Relaxed structures from a DFT study of Hg on Zn's site at the perfect basal screw dislocation in ZnO (P63mc)

They can include metastable forms and reference structures, such as a clean host or a free molecule. Learned potentials proposed many of the starting structures, and made any amorphous part.

The defect in the perfect supercell (HgO288Zn287, charge +2), relaxed in r2SCAN:
576
Lattice="16.8108 -15.6338 0 16.8108 15.6338 0 0 0 12.941" pbc="T T T"
O 18.68 -13.389 -0.001
Zn 14.943 -13.035 -0.001
O 14.941 -11.057 0
O 20.571 -11.008 0
Zn 13.072 -10.432 0
Zn 18.679 -10.446 0
O 13.073 -8.454 0
O 18.679 -8.455 0
O 24.283 -8.454 0
Zn 9.341 -7.831 -0.001
Zn 14.937 -7.817 -0.001
Zn 20.545 -7.83 -0.001
O 9.343 -5.853 0
O 26.15 -5.851 0.001
O 14.941 -5.841 0
O 20.547 -5.849 0
Zn 7.475 -5.228 0.001
Zn 13.073 -5.22 0.001
Zn 18.679 -5.224 0.001
Zn 24.284 -5.22 0.001
O 7.474 -3.25 0
O 13.076 -3.243 0
O 18.679 -3.245 0
O 24.281 -3.242 0
O 29.878 -3.247 0
Zn 3.77 -2.681 0
Zn 9.342 -2.621 0
Zn 14.944 -2.619 0
Zn 20.546 -2.618 0
Zn 26.149 -2.618 0
O 3.979 -0.729 0.001
O 9.355 -0.643 0
O 14.946 -0.64 0
O 20.546 -0.639 0
O 26.144 -0.64 0
O 31.745 -0.641 0
Hg 1.877 0.009 0.003
Zn 7.485 -0.019 0.001
Zn 13.079 -0.014 0.001
Zn 18.679 -0.013 0.001
Zn 24.278 -0.013 0.001
Zn 29.873 -0.014 0.001
O 7.473 1.963 -0.001
O 13.076 1.965 -0.001
O 18.678 1.965 -0.001
O 24.281 1.966 0
O 29.887 1.966 -0.001
Zn 9.342 2.591 -0.001
Zn 14.943 2.592 -0.001
Zn 20.546 2.592 -0.001
Zn 26.148 2.592 -0.001
Zn 3.788 2.652 -0.001
O 9.339 4.57 0
O 14.943 4.571 0
O 20.546 4.57 0
O 26.151 4.57 0
Zn 7.473 5.201 0
Zn 13.073 5.193 0.001
Zn 18.679 5.197 0.001
Zn 24.283 5.194 0.001
O 13.07 7.171 0
O 18.679 7.176 0
O 24.286 7.171 0
Zn 9.341 7.805 0
Zn 14.939 7.79 0
Zn 20.547 7.801 0
O 14.934 9.766 0.001
O 20.548 9.783 0.001
Zn 13.072 10.408 0.001
Zn 18.68 10.407 0.001
O 18.681 12.4 0.001
Zn 14.938 13.01 0
O 15.872 -13.665 1.621
O 12.141 -11.062 1.618
O 17.732 -11.008 1.637
Zn 15.86 -10.413 1.621
Zn 21.492 -10.412 1.63
O 10.274 -8.458 1.618
O 15.87 -8.438 1.618
O 21.485 -8.438 1.623
Zn 12.14 -7.829 1.618
Zn 17.745 -7.83 1.615
Zn 23.354 -7.821 1.618
O 6.547 -5.861 1.619
O 12.143 -5.851 1.618
O 17.745 -5.849 1.618
O 23.351 -5.844 1.618
Zn 10.275 -5.225 1.619
Zn 15.878 -5.222 1.619
Zn 21.481 -5.222 1.617
Zn 27.083 -5.224 1.619
O 4.686 -3.272 1.637
O 10.276 -3.247 1.618
O 15.878 -3.244 1.618
O 21.48 -3.243 1.617
O 27.08 -3.246 1.618
Zn 6.546 -2.623 1.622
Zn 12.143 -2.618 1.617
Zn 17.745 -2.618 1.617
Zn 23.347 -2.618 1.618
Zn 28.948 -2.621 1.619
O 6.591 -0.646 1.638
O 12.149 -0.64 1.618
O 17.746 -0.639 1.617
O 23.345 -0.639 1.618
O 28.942 -0.641 1.617
Zn 10.281 -0.014 1.619
Zn 15.879 -0.013 1.618
Zn 21.478 -0.013 1.618
Zn 27.076 -0.013 1.618
Zn 32.627 -0.009 1.646
O 4.678 1.969 1.618
O 10.274 1.965 1.617
O 15.877 1.965 1.617
O 21.479 1.966 1.617
O 27.082 1.966 1.617
Zn 6.551 2.597 1.62
Zn 12.142 2.59 1.617
Zn 17.744 2.591 1.616
Zn 23.347 2.591 1.617
Zn 28.949 2.594 1.615
O 6.542 4.574 1.62
O 12.14 4.568 1.618
O 17.745 4.57 1.617
O 23.349 4.57 1.618
Zn 10.274 5.198 1.617
Zn 15.877 5.195 1.619
Zn 21.481 5.195 1.617
Zn 27.083 5.198 1.618
O 10.272 7.176 1.617
O 15.877 7.174 1.619
O 21.482 7.174 1.616
Zn 12.14 7.802 1.617
Zn 17.744 7.801 1.617
Zn 23.353 7.795 1.617
O 12.139 9.78 1.618
O 17.744 9.782 1.618
Zn 15.865 10.386 1.619
Zn 21.489 10.386 1.627
O 15.852 12.361 1.619
Zn 17.727 12.953 1.643
Zn 17.718 -12.982 1.659
Zn 4.732 -0.009 1.654
O 0.813 -0.729 1.816
O 18.678 -13.665 3.237
Zn 14.932 -13.038 3.241
O 14.938 -11.06 3.237
O 20.548 -11.056 3.236
Zn 13.07 -10.434 3.237
Zn 18.685 -10.412 3.248
O 13.074 -8.456 3.236
O 24.283 -8.454 3.236
O 18.682 -8.437 3.24
Zn 9.34 -7.831 3.235
Zn 14.939 -7.822 3.239
Zn 20.549 -7.816 3.239
O 9.343 -5.854 3.236
O 26.149 -5.851 3.236
O 14.943 -5.845 3.238
O 20.548 -5.84 3.237
Zn 7.475 -5.228 3.238
Zn 13.075 -5.222 3.236
Zn 18.677 -5.222 3.235
Zn 24.283 -5.221 3.237
O 7.481 -3.251 3.24
O 29.876 -3.251 3.238
O 13.077 -3.244 3.235
O 18.678 -3.243 3.235
O 24.28 -3.244 3.236
Zn 3.738 -2.624 3.236
Zn 9.346 -2.621 3.237
Zn 14.944 -2.618 3.234
Zn 20.546 -2.619 3.234
Zn 26.148 -2.619 3.236
O 3.74 -0.64 3.236
O 9.362 -0.643 3.243
O 14.947 -0.639 3.235
O 20.545 -0.64 3.235
O 26.144 -0.64 3.235
Zn 13.08 -0.013 3.236
Zn 18.679 -0.013 3.235
Zn 24.277 -0.013 3.235
Zn 29.853 -0.011 3.246
O 7.478 1.969 3.24
O 13.076 1.965 3.235
O 18.678 1.966 3.234
O 24.281 1.966 3.234
O 29.877 1.968 3.236
Zn 3.736 2.599 3.232
Zn 9.347 2.595 3.236
Zn 14.943 2.591 3.234
Zn 20.546 2.592 3.234
Zn 26.148 2.593 3.234
O 9.342 4.573 3.236
O 14.942 4.569 3.235
O 20.547 4.571 3.235
O 26.151 4.571 3.235
Zn 7.476 5.201 3.238
Zn 13.074 5.195 3.235
Zn 18.678 5.195 3.235
Zn 24.282 5.196 3.237
O 13.072 7.173 3.235
O 18.678 7.173 3.235
O 24.284 7.173 3.237
Zn 9.341 7.804 3.235
Zn 14.941 7.795 3.238
Zn 20.549 7.79 3.238
O 14.938 9.772 3.242
O 20.551 9.766 3.242
Zn 13.072 10.405 3.238
Zn 18.684 10.386 3.245
Zn 14.935 13.011 3.238
O 31.709 -0.647 3.263
Zn 1.873 -0.009 3.29
Zn 7.502 -0.01 3.254
O 18.691 12.36 3.253
O 4.67 1.966 4.849
O 15.876 -13.671 4.852
Zn 17.741 -13.036 4.857
O 12.139 -11.062 4.855
O 17.745 -11.059 4.855
Zn 15.876 -10.433 4.854
Zn 21.483 -10.431 4.855
O 10.274 -8.457 4.853
O 15.877 -8.455 4.853
O 21.481 -8.453 4.854
Zn 12.14 -7.83 4.853
Zn 17.742 -7.821 4.856
Zn 23.349 -7.827 4.853
O 6.54 -5.854 4.854
O 12.143 -5.852 4.854
O 17.744 -5.844 4.855
O 23.348 -5.849 4.853
Zn 10.275 -5.226 4.854
Zn 15.877 -5.219 4.855
Zn 21.482 -5.219 4.855
Zn 27.083 -5.226 4.854
O 4.675 -3.247 4.856
O 10.279 -3.248 4.855
O 15.878 -3.242 4.853
O 21.479 -3.241 4.854
O 27.078 -3.248 4.854
Zn 6.542 -2.621 4.853
Zn 12.145 -2.619 4.853
Zn 17.745 -2.617 4.852
Zn 23.347 -2.617 4.853
Zn 28.946 -2.621 4.855
O 0.924 -0.648 4.886
O 6.545 -0.641 4.856
O 12.152 -0.641 4.855
O 17.747 -0.639 4.853
O 23.344 -0.639 4.852
O 28.931 -0.644 4.862
Zn 4.68 -0.013 4.857
Zn 10.288 -0.012 4.86
Zn 15.88 -0.013 4.852
Zn 21.477 -0.013 4.852
Zn 27.068 -0.012 4.857
Zn 32.681 -0.02 4.857
O 10.277 1.966 4.855
O 15.878 1.965 4.852
O 21.479 1.965 4.851
O 27.078 1.966 4.853
Zn 6.538 2.595 4.853
Zn 12.145 2.593 4.853
Zn 17.745 2.591 4.851
Zn 23.346 2.591 4.851
Zn 28.945 2.594 4.855
O 6.538 4.573 4.853
O 12.142 4.571 4.854
O 17.745 4.569 4.853
O 23.349 4.569 4.853
Zn 10.276 5.199 4.854
Zn 15.877 5.193 4.854
Zn 21.481 5.193 4.854
Zn 27.082 5.198 4.854
O 10.273 7.177 4.853
O 15.875 7.17 4.855
O 21.483 7.17 4.855
Zn 12.141 7.802 4.853
Zn 17.743 7.794 4.855
Zn 23.349 7.802 4.853
O 12.138 9.78 4.855
O 17.741 9.771 4.858
Zn 15.876 10.405 4.855
Zn 21.483 10.408 4.855
O 15.876 12.383 4.852
Zn 17.745 13.009 4.856
O 18.683 -13.662 6.47
Zn 14.94 -13.044 6.47
O 14.943 -11.065 6.47
O 20.548 -11.059 6.471
Zn 13.076 -10.436 6.471
Zn 18.68 -10.43 6.471
O 13.076 -8.457 6.47
O 18.678 -8.452 6.47
O 24.282 -8.455 6.47
Zn 9.339 -7.831 6.47
Zn 14.942 -7.828 6.47
Zn 20.546 -7.825 6.47
O 9.341 -5.853 6.471
O 26.148 -5.852 6.471
O 14.944 -5.85 6.471
O 20.547 -5.847 6.471
Zn 7.474 -5.225 6.471
Zn 13.076 -5.224 6.471
Zn 18.68 -5.218 6.471
Zn 24.282 -5.223 6.471
O 7.477 -3.247 6.471
O 13.079 -3.246 6.471
O 18.679 -3.241 6.471
O 24.278 -3.246 6.471
O 29.884 -3.249 6.471
Zn 3.736 -2.622 6.47
Zn 9.344 -2.62 6.47
Zn 14.945 -2.616 6.47
Zn 20.546 -2.615 6.47
Zn 26.145 -2.62 6.47
O 3.743 -0.641 6.471
O 9.346 -0.641 6.471
O 14.95 -0.639 6.471
O 20.546 -0.637 6.471
O 26.136 -0.642 6.471
O 31.74 -0.644 6.471
Zn 1.878 -0.007 6.472
Zn 7.48 -0.012 6.471
Zn 13.084 -0.012 6.471
Zn 18.678 -0.013 6.471
Zn 24.272 -0.012 6.471
Zn 29.877 -0.016 6.471
O 7.473 1.966 6.47
O 13.078 1.965 6.47
O 18.678 1.965 6.47
O 24.278 1.966 6.47
O 29.883 1.964 6.47
Zn 3.741 2.596 6.47
Zn 9.34 2.594 6.47
Zn 14.945 2.59 6.47
Zn 20.546 2.589 6.47
Zn 26.144 2.594 6.47
O 9.34 4.572 6.471
O 14.943 4.568 6.471
O 20.547 4.567 6.471
O 26.148 4.572 6.471
Zn 7.473 5.2 6.471
Zn 13.077 5.197 6.471
Zn 18.68 5.192 6.471
Zn 24.281 5.198 6.471
O 13.074 7.175 6.47
O 18.681 7.17 6.471
O 24.283 7.176 6.47
Zn 9.339 7.804 6.47
Zn 14.942 7.801 6.47
Zn 20.548 7.8 6.47
O 14.94 9.779 6.471
O 20.548 9.778 6.471
Zn 13.074 10.407 6.471
Zn 18.679 10.403 6.472
O 18.683 12.379 6.471
Zn 14.942 13.012 6.471
O 15.877 -13.671 8.088
Zn 17.741 -13.036 8.082
O 12.139 -11.062 8.086
O 17.744 -11.058 8.086
Zn 15.876 -10.433 8.088
Zn 21.483 -10.431 8.087
O 10.274 -8.457 8.087
O 15.877 -8.454 8.087
O 21.481 -8.453 8.087
Zn 12.14 -7.83 8.086
Zn 17.742 -7.821 8.084
Zn 23.349 -7.827 8.087
O 6.54 -5.854 8.088
O 12.143 -5.852 8.088
O 17.744 -5.844 8.087
O 23.348 -5.849 8.089
Zn 10.275 -5.226 8.088
Zn 15.877 -5.219 8.088
Zn 21.482 -5.219 8.087
Zn 27.083 -5.226 8.088
O 4.675 -3.247 8.086
O 10.279 -3.248 8.086
O 15.878 -3.242 8.088
O 21.479 -3.241 8.088
O 27.078 -3.248 8.088
Zn 6.542 -2.621 8.088
Zn 12.145 -2.619 8.087
Zn 17.746 -2.617 8.089
Zn 23.347 -2.617 8.088
Zn 28.947 -2.621 8.086
O 0.924 -0.648 8.057
O 6.545 -0.641 8.086
O 12.152 -0.641 8.086
O 17.747 -0.639 8.089
O 23.344 -0.639 8.09
O 28.93 -0.644 8.08
Zn 4.679 -0.013 8.086
Zn 10.287 -0.012 8.083
Zn 15.88 -0.013 8.09
Zn 21.477 -0.013 8.09
Zn 27.068 -0.012 8.085
Zn 32.681 -0.02 8.086
O 4.67 1.966 8.09
O 10.277 1.966 8.085
O 15.878 1.965 8.088
O 21.479 1.965 8.089
O 27.078 1.966 8.087
Zn 6.538 2.595 8.086
Zn 12.145 2.593 8.086
Zn 17.745 2.591 8.088
Zn 23.346 2.591 8.088
Zn 28.945 2.594 8.084
O 6.538 4.573 8.088
O 12.142 4.571 8.088
O 17.745 4.569 8.089
O 23.349 4.569 8.088
Zn 10.276 5.199 8.087
Zn 15.877 5.193 8.088
Zn 21.481 5.193 8.088
Zn 27.082 5.199 8.088
O 10.273 7.177 8.087
O 15.876 7.17 8.086
O 21.483 7.17 8.086
Zn 12.141 7.802 8.087
Zn 17.743 7.794 8.085
Zn 23.349 7.802 8.087
O 12.138 9.78 8.087
O 17.741 9.771 8.085
Zn 15.876 10.405 8.088
Zn 21.483 10.408 8.087
O 15.876 12.383 8.089
Zn 17.745 13.009 8.085
O 18.678 -13.664 9.703
Zn 14.932 -13.038 9.697
O 14.938 -11.06 9.703
O 20.547 -11.056 9.705
Zn 13.07 -10.434 9.704
Zn 18.685 -10.412 9.693
O 13.074 -8.455 9.704
O 24.283 -8.454 9.705
O 18.682 -8.437 9.7
Zn 9.34 -7.831 9.705
Zn 14.939 -7.822 9.7
Zn 20.549 -7.816 9.701
O 9.343 -5.853 9.705
O 26.149 -5.851 9.706
O 14.943 -5.845 9.704
O 20.548 -5.84 9.705
Zn 7.475 -5.228 9.705
Zn 13.074 -5.222 9.706
Zn 18.677 -5.222 9.707
Zn 24.283 -5.221 9.705
O 7.481 -3.251 9.701
O 29.877 -3.251 9.704
O 13.077 -3.244 9.706
O 18.678 -3.243 9.706
O 24.28 -3.244 9.706
Zn 3.738 -2.624 9.705
Zn 9.346 -2.621 9.704
Zn 14.944 -2.618 9.706
Zn 20.546 -2.619 9.707
Zn 26.148 -2.619 9.705
O 3.74 -0.64 9.706
O 9.362 -0.643 9.699
O 14.947 -0.639 9.706
O 20.545 -0.64 9.707
O 26.144 -0.64 9.707
O 31.708 -0.647 9.678
Zn 1.873 -0.008 9.654
Zn 7.501 -0.01 9.688
Zn 13.08 -0.013 9.706
Zn 18.679 -0.013 9.708
Zn 24.277 -0.013 9.707
Zn 29.853 -0.011 9.696
O 7.478 1.968 9.7
O 13.076 1.965 9.705
O 18.678 1.966 9.706
O 24.281 1.966 9.706
O 29.877 1.968 9.704
Zn 3.736 2.599 9.707
Zn 9.347 2.595 9.703
Zn 14.943 2.591 9.705
Zn 20.546 2.592 9.706
Zn 26.148 2.593 9.706
O 9.342 4.573 9.705
O 14.942 4.569 9.706
O 20.547 4.571 9.706
O 26.151 4.571 9.706
Zn 7.476 5.201 9.703
Zn 13.074 5.195 9.707
Zn 18.678 5.195 9.707
Zn 24.282 5.196 9.705
O 13.072 7.173 9.706
O 18.678 7.173 9.706
O 24.284 7.173 9.704
Zn 9.341 7.804 9.705
Zn 14.941 7.795 9.703
Zn 20.549 7.79 9.703
O 14.938 9.772 9.701
O 20.551 9.766 9.7
Zn 13.072 10.406 9.705
Zn 18.684 10.386 9.698
O 18.691 12.361 9.689
Zn 14.935 13.011 9.703
O 0.814 -0.727 11.128
O 15.872 -13.665 11.318
Zn 17.718 -12.982 11.28
O 12.14 -11.061 11.323
O 17.732 -11.008 11.304
Zn 15.86 -10.413 11.321
Zn 21.492 -10.412 11.312
O 10.274 -8.458 11.323
O 15.87 -8.438 11.322
O 21.485 -8.438 11.318
Zn 12.14 -7.829 11.322
Zn 17.745 -7.83 11.325
Zn 23.354 -7.821 11.322
O 6.547 -5.861 11.323
O 12.143 -5.851 11.323
O 17.745 -5.849 11.324
O 23.35 -5.844 11.324
Zn 10.274 -5.225 11.324
Zn 15.878 -5.222 11.323
Zn 21.481 -5.222 11.326
Zn 27.084 -5.224 11.324
O 4.686 -3.273 11.304
O 10.276 -3.247 11.323
O 15.878 -3.244 11.323
O 21.48 -3.243 11.324
O 27.08 -3.246 11.323
Zn 6.546 -2.623 11.319
Zn 12.143 -2.618 11.323
Zn 17.745 -2.618 11.324
Zn 23.347 -2.618 11.323
Zn 28.948 -2.621 11.322
O 6.59 -0.646 11.304
O 12.148 -0.64 11.323
O 17.746 -0.639 11.324
O 23.345 -0.639 11.324
O 28.942 -0.641 11.324
Zn 4.731 -0.009 11.289
Zn 10.281 -0.014 11.323
Zn 15.879 -0.013 11.325
Zn 21.478 -0.013 11.325
Zn 27.076 -0.013 11.325
Zn 32.627 -0.009 11.296
O 4.678 1.969 11.322
O 10.274 1.965 11.322
O 15.877 1.965 11.323
O 21.479 1.966 11.323
O 27.082 1.966 11.323
Zn 6.55 2.597 11.319
Zn 12.142 2.59 11.322
Zn 17.744 2.591 11.323
Zn 23.347 2.592 11.323
Zn 28.949 2.594 11.324
O 6.542 4.574 11.321
O 12.14 4.568 11.323
O 17.745 4.57 11.324
O 23.349 4.57 11.323
Zn 10.274 5.198 11.325
Zn 15.877 5.195 11.323
Zn 21.481 5.195 11.325
Zn 27.083 5.198 11.324
O 10.272 7.176 11.323
O 15.877 7.174 11.322
O 21.483 7.174 11.325
Zn 12.14 7.802 11.323
Zn 17.744 7.801 11.323
Zn 23.353 7.795 11.323
O 12.139 9.78 11.324
O 17.744 9.782 11.325
Zn 15.866 10.386 11.323
Zn 21.488 10.386 11.315
O 15.853 12.361 11.323
Zn 17.728 12.954 11.298
